First-principles data

Compound; Symmetry; Case; experiment; Functional; Remark; Result
Sr4MgAsP7; Cm; -; -; r²SCAN; -; energy of formation -0.94 eV/atom
hexagonal Mg3BAsO3; P63/mmc; -; -; PBEsol; -; hole mass (harmonic mean over directions) 0.191 m_e
LaSb2O4I; P4/mmm; -; -; r2SCAN-L; -; volume 18.4 Å³/atom
monoclinic ordered Ge0.125Si0.875; Cm; ε_biax = -1.6% in the (001) plane; -; Tersoff (force field); -; "energy relative to the unstrained cell 5.622 meV/atom; mean in-plane stress, positive in tension -2.802 GPa"
tetragonal ordered ZrTaSe0.75S0.25; I4mm; -; -; rev-vdW-DF2; doubtful: it includes the strain energy of another functional's geometry; energy of formation -0.89 eV/atom
tetragonal potassium gold iodide K5AuI4; I4/mmm; -; -; r²SCAN; -; "density 3.451 g/cm³; mean distance to the nearest neighbour 3.466 Å; lattice constant a 4.970 Å; lattice constant c 35.07 Å; mean distance from the K site to its 6 nearest neighbours 3.512 Å"
cubic intermetallic BaCoIn3; Pm-3m; -; -; r²SCAN; -; "density 7.032 g/cm³; mean distance to the nearest neighbour 2.726 Å; lattice constant a 5.036 Å; mean distance from the Co site to its 6 nearest neighbours 2.518 Å"
AgGaTe2; I-42d; -2.25% uniaxial strain along [110]; unstrained AgGaTe2 (chalcopyrite, I-42d): band gap = 1.32 eV (direct); HSE06; -; calculated band gap 1.23 eV
monoclinic ordered Al0.75Ga0.25P0.5Sb0.5; Pm; -; -; PET-MAD-S 1.6 (machine-learned potential); -; volume 24.6 Å³/atom
monoclinic MgSbTe2Br; C2/m; -; -; TASK; -; mean electron mass 0.33 m_e
tetragonal ordered Sn0.25Ge0.125Si0.625; P-42m; -; -; TPSS; -; energy of formation 0.14 eV/atom
B2 RhGa; Pm-3m; -; -; r2SCAN+SOC; -; density of states within about 0.2 eV of the Fermi level 0.393 states/eV per atom